First-principles data

| Formula | System | Functional | Remark | E_sol (from bixbyite Gd2O3, releasing m-ZrO2) [eV per Gd] | Absolute change on doping in the vacuum-level difference between the two faces [eV] |
|---|---|---|---|---|---|
| antipolar o-ZrO2 (001) film (Pbca, freestanding, 6 cation layers thick) | 2 Gd on Zr sites and 1 O vacancy per 53 Å² cell, dopants in the innermost layers, clean surfaces, indices of the 10.1 × 5.3 × 5.1 Å bulk cell | r2SCAN on r2SCAN+rVV10 geometries | not checked against measurements; the doped film is only metastable; includes a rearrangement of a face | 0.266 | 0.42 |